When Al1 Br1 S1 (space group #31) (lattice parameters set to GaSBr values) is calculated with r2SCAN+D3(BJ) (remark: without LO-TO splitting), the highest zone-center phonon is 480 cm⁻¹.
When Mg4 S4 Se1 Te1 Zn2 (space group #8) is calculated with LDA, the electron effective mass is 0.18 electron masses.
When As1 Mg1 Na1 O4 (space group #82) (external pressure of 20 GPa) is calculated with HSE06, the lowest optical phonon at the zone centre (negative if imaginary) is 201.6 cm⁻¹.
When Ga1 Sc2 (space group #139) is calculated with MACE-MPA-0 (machine-learned potential), the bulk modulus is 66 GPa.
We ran SCAN on As1 Ga2 N1 (space group #156) (-0.5% biaxial strain parallel to (0001)) and found that its density of states within about 0.2 eV of the Fermi level is 0.121 states/eV per atom, its energy relative to the unstrained cell is 0.381 meV/atom and its mean in-plane stress, positive in tension is -1.100 GPa.
We ran rSCAN on Ag1 Au1 In1 Y1 (space group #216) (remark: doubtful: it includes the strain energy of another functional's geometry) and found that its formation energy is -0.62 eV per atom.
When B1 N1 (space group #216) (+1.6% biaxial strain parallel to (110)) is calculated with PBEsol, the energy relative to the unstrained cell is 9.157 meV/atom and the mean in-plane stress, positive in tension is 15.40 GPa.
We ran PBEsol on Al1 Ga7 (space group #187) and found that its density is 6.082 g/cm³, its mean distance to the nearest neighbour is 2.897 Å, its lattice constant a is 5.808 Å, its lattice constant c is 4.814 Å and its mean distance from the Ga site to its 12 nearest neighbours is 2.919 Å.